| compound | symmetry | method | remark | result |
|---|---|---|---|---|
| La3Ge3Br2 | C2/m | r²SCAN+rVV10 | - | colour CIELAB (L*) 67; colour CIELAB (a*) -1; colour CIELAB (b*) -2; colour CIELAB (C*) 3 |
| CdZnS₂ | I4̄2d, tetragonal | hybrid DFT (HSE06) | - | theoretical least direct gap 2.60 eV; theoretical band gap with spin-orbit coupling 2.59 eV |
| Ru₂MnAl | P4/mmm, tetragonal | DFT (r2SCAN) | - | states at the Fermi level per eV per atom of its element (Ru 4d) 0.72; states at the Fermi level per eV per atom of its element (Mn 3d) 0.37; states at the Fermi level per eV per atom of its element (Al 3p) 0.11 |
| BaMgAu₂Al₂ | P3̄m1, trigonal | DFT (r2SCAN) | metallic, and in good metals electrons carry most of the heat | electronic thermal conductivity by Wiedemann Franz at 300 K 52 W/(m K); bulk over shear modulus 1.96; longitudinal sound speed 3.88 km/s; transverse sound speed 2.14 km/s; mean sound speed 2.38 km/s; Debye temperature 249 K; minimum lattice thermal conductivity 0.56 W/(m K) |
| ZnSeO₃·H₂O | P2₁/c, monoclinic | r²SCAN+rVV10 | - | mean Bader charge (Zn) 1.42 e; mean Bader charge (H) 0.63 e; mean Bader charge (Se) 2.05 e; mean Bader charge (O) -1.18 e |
| Ba₂Pt₃AuSi₄ | P4̄m2, tetragonal | DFT (r2SCAN) | - | nearest neighbours (Pt–Si) 2.50 Å; nearest neighbours (Au–Si) 2.57 Å; nearest neighbours (Ba–Si) 3.33 Å |
| AcO(OH) | P2₁, monoclinic | DFT (r2SCAN) | - | mean Bader charge (Ac) 2.28 e; mean Bader charge (O) -1.41 e; mean Bader charge (H) 0.55 e |
| Na₂AgCeBr₈ | P1̄, triclinic | r²SCAN+rVV10 | - | mean Bader basin volume (Na) 9.4 Å³; mean Bader basin volume (Ag) 18.5 Å³; mean Bader basin volume (Ce) 18.8 Å³; mean Bader basin volume (Br) 38.7 Å³ |